Calculated properties

r²SCAN run on MnNi2AuN (P4/mmm, #123) (remark: metallic, and in good metals electrons carry most of the heat) finished: bulk modulus divided by modulus of rigidity = 2.47, longitudinal sound velocity = 5.23 km/s, shear sound velocity = 2.68 km/s, average speed of sound = 3.01 km/s, Debye temperature = 395 K, minimum lattice thermal conductivity = 1.2 W/(m K)
r²SCAN run on lithium calcium phosphate (P31c, #159) finished: bulk modulus divided by modulus of rigidity = 1.09, longitudinal sound velocity = 5.90 km/s, shear sound velocity = 3.79 km/s, average speed of sound = 4.16 km/s, Debye temperature = 548 K, minimum lattice thermal conductivity = 1.5 W/(m K)
r²SCAN run on NdOsO4 (Pna2_1, #33) finished: bulk modulus divided by modulus of rigidity = 2.36, longitudinal sound velocity = 5.71 km/s, shear sound velocity = 2.97 km/s, average speed of sound = 3.33 km/s, Debye temperature = 422 K, minimum lattice thermal conductivity = 1.2 W/(m K)
r²SCAN run on Cu2MgO3 (Pmmn, #59) finished: bulk modulus divided by modulus of rigidity = 1.69, longitudinal sound velocity = 6.01 km/s, shear sound velocity = 3.46 km/s, average speed of sound = 3.84 km/s, Debye temperature = 531 K, minimum lattice thermal conductivity = 1.6 W/(m K)
r²SCAN run on La3Rh4P4 (Immm) (remark: metallic, and in good metals electrons carry most of the heat) finished: bulk modulus divided by modulus of rigidity = 2.05, longitudinal sound velocity = 5.41 km/s, shear sound velocity = 2.94 km/s, average speed of sound = 3.28 km/s, Debye temperature = 369 K, minimum lattice thermal conductivity = 0.89 W/(m K)
r2SCAN+rVV10 run on Sr5IrSnN2 (P4/mmm, #123) (remark: metallic, and in good metals electrons carry most of the heat) finished: bulk modulus divided by modulus of rigidity = 1.72, longitudinal sound velocity = 4.23 km/s, shear sound velocity = 2.42 km/s, average speed of sound = 2.69 km/s, Debye temperature = 265 K, minimum lattice thermal conductivity = 0.55 W/(m K)
r²SCAN run on SrAu (Cmcm, #63) (remark: metallic, and in good metals electrons carry most of the heat) finished: bulk modulus divided by modulus of rigidity = 2.24, longitudinal sound velocity = 2.92 km/s, shear sound velocity = 1.54 km/s, average speed of sound = 1.73 km/s, Debye temperature = 166 K, minimum lattice thermal conductivity = 0.35 W/(m K)
r2SCAN+rVV10 run on LaAlTe3 (C2/m) finished: bulk modulus divided by modulus of rigidity = 2.09, longitudinal sound velocity = 3.57 km/s, shear sound velocity = 1.93 km/s, average speed of sound = 2.15 km/s, Debye temperature = 200 K, minimum lattice thermal conductivity = 0.40 W/(m K)